Calculated properties

| Compound | Space group | Theory | Formation energy per atom [eV/atom] |
|---|---|---|---|
| Pd14 Sn1 Y1 | P4/mmm | DFT-r2SCAN | -0.34 |